Computed values

GaSb (gallium antimonide) (F-43m), [110] compression with full transverse and shear relaxation by r2SCAN -> distance between the Ga-Sb neighbours that the load stretches most (at 0% compressive strain) 2.657 Å, distance between the Ga-Sb neighbours that the load stretches most (at 0.8% compressive strain) 2.656 Å, distance between the Ga-Sb neighbours that the load stretches most (at 2% compressive strain) 2.655 Å, distance between the Ga-Sb neighbours that the load stretches most (at 4% compressive strain) 2.652 Å, distance between the Ga-Sb neighbours that the load stretches most (at 6% compressive strain) 2.649 Å, distance between the Ga-Sb neighbours that the load stretches most (at 8% compressive strain) 2.646 Å